Computed values

DFT-PBEsol run on SrHfTe6, isolated sheet finished: lattice constant a = 4.289 Å, mean distance to the nearest neighbour = 3.051 Å, height between the outermost atoms = 9.126 Å, shortest distance from Te to its first shell of neighbours = 2.910 Å, longest distance from Te to its first shell of neighbours = 3.792 Å
DFT-PBEsol run on Ag3Cu3Bi2 (Pmm2) finished: calculated band gap = 0.00 eV
DFT-PBEsol run on ZrVN2 (P4/mmm) finished: density = 6.816 g/cm³, mean distance to the nearest neighbour = 2.180 Å, lattice constant a = 3.083 Å, lattice constant c = 4.363 Å, mean distance from the V site to its 6 nearest neighbours = 2.180 Å
SevenNet-0 (machine-learned potential) run on PbBi2TiO6 (Pmm2) finished: lowest optical phonon at the zone centre (negative if imaginary) = -179.1 cm⁻¹
DFT-PBEsol run on yavapaiite-type BaGeP2O8 (C2/m), -3% uniaxial strain along [100], other dimensions held finished: mean electron mass = 0.62 m_e
PET-OMat-S (machine-learned potential) run on Ga4PBiSb2 (I-4) finished: energy of formation = -0.13 eV/atom
DFT (r2SCAN) run on CsAgF3 (I4/mcm) finished: density of states within about 0.2 eV of the Fermi level = 0.227 states/eV per atom
PET-OMAD-S (machine-learned potential) run on PdAg2 (Immm), at 9 GPa finished: volume = 14.9 Å³/atom